Computed values

PBEsol predicts that Al₃P₂As in P3m1 has a conduction-band effective mass of 0.32 m_e. PET-OMAD-S (machine-learned potential) gives NbAs in I4₁md a formation energy of -0.7 eV atom⁻¹. MACE-MPA-0 (machine-learned potential) gives ScGa₃O₆ in R3 an elastic stiffness c44 of 66.56 GPa, a Voigt-Reuss-Hill Poisson ratio ν_VRH of 0.319, a polycrystalline P-wave velocity of 7.113 km s⁻¹, a polycrystalline transverse sound velocity of 3.669 km s⁻¹ and a Debye temperature from elastic constants of 558.9 K. LAK gives YLuAl₂O₆ in R3 (remark: doubtful: it includes the strain energy of another functional's geometry) a formation energy of -3.4 eV atom⁻¹.